Simulation summary

CH2CH2CHC* → CHCH2CHC* + H* on Ru(0001)
functional: RPBE//rev-vdW-DF2
remark: not checked against measurements
energy of reaction with all species adsorbed separately: -0.23 eV